DFT results

At the rev-vdW-DF2 level, a sheet of SnGeSeTe [Pm] (2 layers) (remark: doubtful) shows an ionization energy of 4.97 eV.